{"formula": "gas-phase reaction SiHCl3 → SiCl3 + H", "xc": "a collision-limit estimate on CCSD(T)//PBE0-D3(BJ)", "remark": "not checked against measurements", "log10 of an upper bound on the high-pressure rate constant in s⁻¹ at 200 °C": -25.9, "log10 of an upper bound on the high-pressure rate constant in s⁻¹ at 300 °C": -18.4, "log10 of an upper bound on the high-pressure rate constant in s⁻¹ at 400 °C": -13.2}
{"formula": "gas-phase reaction Zr(OMe)4(OH2) → Zr(OMe)4 + H2O", "xc": "a collision-limit estimate on PBE0-D3(BJ)", "remark": "not checked against measurements; at the collision or kT/h limit", "log10 of an upper bound on the high-pressure rate constant in s⁻¹ at 300 °C": 13.1, "log10 of an upper bound on the high-pressure rate constant in s⁻¹ at 400 °C": 13.1}
{"formula": "gas-phase reaction AsH2(vinyl) → AsH2 + vinyl", "xc": "a collision-limit estimate on PBE0-D3(BJ)", "remark": "not checked against measurements", "log10 of an upper bound on the high-pressure rate constant in s⁻¹ at 200 °C": -13.8, "log10 of an upper bound on the high-pressure rate constant in s⁻¹ at 300 °C": -8.2, "log10 of an upper bound on the high-pressure rate constant in s⁻¹ at 400 °C": -4.3}
{"formula": "the gas-phase reaction YCp3(NHMe2) → YCp3 + HNMe2", "xc": "a collision-limit estimate on PBE0-D3(BJ)", "remark": "not checked against measurements", "log10 of an upper bound on the high-pressure rate constant in s⁻¹ at 200 °C": 10.8, "log10 of an upper bound on the high-pressure rate constant in s⁻¹ at 300 °C": 12.1, "log10 of an upper bound on the high-pressure rate constant in s⁻¹ at 400 °C": 13.0}
{"formula": "gas-phase reaction WCl(OiPr)5 → WCl(OiPr)4 + OiPr", "xc": "a collision-limit estimate on r2SCAN-D4//PBE0-D3(BJ)", "remark": "not checked against measurements", "log10 of an upper bound on the high-pressure rate constant in s⁻¹ at 200 °C": -15.6, "log10 of an upper bound on the high-pressure rate constant in s⁻¹ at 300 °C": -9.2, "log10 of an upper bound on the high-pressure rate constant in s⁻¹ at 400 °C": -4.6}
{"formula": "gas-phase reaction AlCl2(OSiH3) → AlCl2 + OSiH3", "xc": "a collision-limit estimate on r2SCAN-D4//PBE0-D3(BJ)", "remark": "not checked against measurements", "log10 of an upper bound on the high-pressure rate constant in s⁻¹ at 200 °C": -39.6, "log10 of an upper bound on the high-pressure rate constant in s⁻¹ at 300 °C": -29.5, "log10 of an upper bound on the high-pressure rate constant in s⁻¹ at 400 °C": -22.4}
{"formula": "gas-phase reaction ZrEt(OMe)3 → ZrEt(OMe)2 + OMe", "xc": "a collision-limit estimate on PBE0-D3(BJ)", "remark": "not checked against measurements", "log10 of an upper bound on the high-pressure rate constant in s⁻¹ at 200 °C": -32.7, "log10 of an upper bound on the high-pressure rate constant in s⁻¹ at 300 °C": -23.7, "log10 of an upper bound on the high-pressure rate constant in s⁻¹ at 400 °C": -17.3}
{"formula": "gas-phase reaction CF3Cl → CF3 + Cl", "xc": "a collision-limit estimate on ωB97M-V//PBE0-D3(BJ)", "remark": "not checked against measurements", "log10 of an upper bound on the high-pressure rate constant in s⁻¹ at 200 °C": -23.3, "log10 of an upper bound on the high-pressure rate constant in s⁻¹ at 300 °C": -16.2, "log10 of an upper bound on the high-pressure rate constant in s⁻¹ at 400 °C": -11.3}
{"formula": "gas-phase reaction Ni(CO)3(NMe3) → Ni(CO)2(NMe3) + CO", "xc": "a collision-limit estimate on r2SCAN-D4//PBE0-D3(BJ)", "remark": "not checked against measurements", "log10 of an upper bound on the high-pressure rate constant in s⁻¹ at 200 °C": 3.5, "log10 of an upper bound on the high-pressure rate constant in s⁻¹ at 300 °C": 6.2, "log10 of an upper bound on the high-pressure rate constant in s⁻¹ at 400 °C": 8.1}
{"formula": "gas-phase reaction In(Me-amd) → In + Me-amd", "case": "Me-amd: N,N'-dimethylacetamidinato", "xc": "a collision-limit estimate on ωB97M-V//PBE0-D3(BJ)", "remark": "not checked against measurements; spin-orbit coupling is treated only roughly", "log10 of an upper bound on the high-pressure rate constant in s⁻¹ at 200 °C": -18.1, "log10 of an upper bound on the high-pressure rate constant in s⁻¹ at 300 °C": -12.1, "log10 of an upper bound on the high-pressure rate constant in s⁻¹ at 400 °C": -7.9}
{"formula": "the gas-phase reaction HfCl3(Me-amd) → HfCl3 + Me-amd", "case": "Me-amd: N,N'-dimethylacetamidinato", "xc": "a collision-limit estimate on PBE0-D3(BJ)", "remark": "not checked against measurements", "log10 of an upper bound on the high-pressure rate constant in s⁻¹ at 200 °C": -33.9, "log10 of an upper bound on the high-pressure rate constant in s⁻¹ at 300 °C": -24.7, "log10 of an upper bound on the high-pressure rate constant in s⁻¹ at 400 °C": -18.2}
{"formula": "gas-phase reaction SeMe(OSiMe3) → SeMe + OSiMe3", "xc": "a collision-limit estimate on ωB97M(2)//PBE0-D3(BJ)", "remark": "not checked against measurements", "log10 of an upper bound on the high-pressure rate constant in s⁻¹ at 200 °C": -12.5, "log10 of an upper bound on the high-pressure rate constant in s⁻¹ at 300 °C": -7.0, "log10 of an upper bound on the high-pressure rate constant in s⁻¹ at 400 °C": -3.2}